Simulation summary

| Formula | Space group | Method | Remark | Result |
|---|---|---|---|---|
| monoclinic C16H13FN2O6 | P21 | r2SCAN+rVV10 | - | volume 9.3 Å³/atom |
| cubic SnRhNiHf | F-43m | r²SCAN | metallic, and in good metals electrons carry most of the heat | bulk over shear modulus 4.76; longitudinal sound speed 4.41 km/s; transverse sound speed 1.79 km/s; mean sound speed 2.02 km/s; Debye temperature 239 K; minimum lattice thermal conductivity 0.70 W/(m K) |
| tetragonal NbP2Se8 | P-4n2 | r2SCAN+rVV10 | - | distance to the next valence band 0.00 eV |
| Nb2NiPd | P4/mmm | r²SCAN | - | quadrupole coupling size (Ni) 5.58 MHz; highest NQR line (Ni) 2.79 MHz; field gradient Vzz (Pd) -2.90 ×10²¹ V/m²; field gradient's asymmetry (Pd) 0.00; quadrupole coupling size (Pd) 46.3 MHz; highest NQR line (Pd) 13.9 MHz |
| hexagonal InMgY | P-62m | r²SCAN | - | bulk modulus 58 GPa |
| tetragonal CoCeLi2O4 | I-42m | r2SCAN+U | - | electrons per atom (filled shells, O 2p) 5.0; band centre from the valence band top (filled shells, O 2p) -2.56 eV |
| tetragonal ordered Zr0.5Ti0.5Cu | P4/mmm | r²SCAN | - | volume 15.8 Å³/atom |
| rhombohedral AlZn16Zr2 | R3m | r²SCAN | - | mean interband ε2 from 800 to 2500 nm 35 |
| orthorhombic Ga8Rh3Sc3 | Immm | r²SCAN | - | nearest neighbours (Ga–Ga) 2.44 Å; nearest neighbours (Rh–Ga) 2.52 Å; nearest neighbours (Sc–Rh) 2.85 Å; nearest neighbours (Sc–Ga) 2.93 Å |
| Nb2Mn3Pt | R-3m | r²SCAN | - | states at Fermi level with spin-orbit coupling 0.92 per eV per atom; cohesive energy with spin-orbit coupling 4.87 eV/atom |
| hexagonal CuNb4C2S | P-6m2 | r²SCAN | - | mean Bader basin volume (Nb) 12.8 Å³; mean Bader basin volume (Cu) 18.2 Å³; mean Bader basin volume (C) 11.5 Å³; mean Bader basin volume (S) 17.9 Å³ |
| trigonal ordered Ta0.5Nb0.5Mn2 | P-3m1 | r²SCAN | - | mean Bader basin volume (Ta) 16.7 Å³; mean Bader basin volume (Nb) 16.1 Å³; mean Bader basin volume (Mn) 13.5 Å³ |
| orthorhombic MnTiB3 | Cmcm | r²SCAN | - | electrons per atom (filled shells, Ti 3d) 2.9; band centre from the Fermi level (filled shells, Ti 3d) -3.20 eV; electrons per atom (filled shells, Mn 3d) 5.7; band centre from the Fermi level (filled shells, Mn 3d) -2.53 eV; electrons per atom (filled shells, B 2p) 2.6; band centre from the Fermi level (filled shells, B 2p) -5.02 eV |
| tetragonal Cu2La2AsO2S | P4mm | r²SCAN | - | electrons per atom (filled shells, La 5d) 1.3; band centre from the Fermi level (filled shells, La 5d) -3.89 eV; electrons per atom (filled shells, La 4f) 0.2; band centre from the Fermi level (filled shells, La 4f) -2.92 eV; electrons per atom (filled shells, Cu 3d) 9.7; band centre from the Fermi level (filled shells, Cu 3d) -2.63 eV |
| Ag2USb2S6 | C2/m | r²SCAN | - | sizes of spin moments (with spin-orbit coupling, U) 1.77 μB |
| hexagonal Mn6HfSi6 | P6/mmm | r²SCAN | - | electrons per atom (filled shells, Hf 5d) 3.3; band centre from the Fermi level (filled shells, Hf 5d) -3.23 eV; electrons per atom (filled shells, Mn 3d) 6.0; band centre from the Fermi level (filled shells, Mn 3d) -2.30 eV; electrons per atom (filled shells, Si 3p) 2.9; band centre from the Fermi level (filled shells, Si 3p) -4.10 eV |